Computed values

uncovered Ta(110) surface, reaction MoCl4* → MoCl3* + Cl* (further dissociation; following MoCl5 → MoCl4* + Cl*; the grafted Mo is bonded to four Ta of the surface), 1.23 nm² cell by r2SCAN+rVV10 (remark: the starting surface has a lower form) => Bader charge of the reacting Mo atom at the transition state 0.21 e, Bader charge of the reacting Cl atom at the transition state -0.72 e